Calculated properties

compound; symmetry; functional; result
K2FeO(PO4); P21; r²SCAN+U; density 2.76 g/cm³
FeI3; R-3, rhombohedral; r²SCAN+rVV10; "density 5.24 g/cm³; cohesive energy 2.61 eV/atom"
La2Cu2Ag; P4/mbm; PBE; formation energy -0.2 eV per atom
Al2ScN3; Cmc2_1, orthorhombic; r²SCAN; magnetic moment 0.0 μB per atom